Computed values

r²SCAN with HSE06 band edges run on ordered In₀.₂₅Al₀.₇₅As in P4̄3m, cubic, silicon dopant on an aluminum site, in the growth environment that most promotes this defect (remark: further charges may be stable) finished: energy of formation for net charge +1 with the electron chemical potential at the VBM = -0.57 eV, energy of formation for net charge 0 with the electron chemical potential at the VBM = 1.51 eV, energy of formation for net charge -1 with the electron chemical potential at the VBM = 3.47 eV